## Ag2SnSe3 (silver tin selenide) (Imm2, no. 44)
MS-B86bl results
ΔE_f: -0.17 eV/atom

## Ti3Ge2Si4 (C222, no. 21)
PBEsol results
ΔE_f: -0.59 eV/atom

## TaRuNiCu intermetallic (Pmmm, no. 47)
mBEEF results
ΔE_f: -0.23 eV/atom

## Ni5Ag intermetallic (P4/mmm, no. 123)
PBEsol results
ΔE_f: 0.12 eV/atom

## TaZnGa2 (P4/mmm)
r2SCAN+rVV10 results
ΔE_f: -0.11 eV/atom

## Ti2WC2Si (P63mc)
WC results
remark: doubtful: it includes the strain energy of another functional's geometry
ΔE_f: -0.70 eV/atom

## SrBePH (P3m1, no. 156)
PBEsol results
ΔE_f: -0.79 eV/atom

## Sr4BiTeSBr (I-4m2, no. 119)
rev-vdW-DF2 results
ΔE_f: -1.75 eV/atom